Compound; Symmetry; System; Method; Remark; Q (V_Pd mechanism, equilibrium, Pd-rich, from the most stable site) [eV]; Si-rich equilibrium activation enthalpy of diffusion via V_Pd, with its most stable site as the zero of energy [eV]
Pd2Si; P-62m; Sn impurity, chemical potentials bounded by the elemental phases or spontaneous vacancy formation, competing compounds not considered; PBEsol on r2SCAN geometries; "the same calculation in r2SCAN missed its lab check; this route is in doubt"; 6.04; 1.70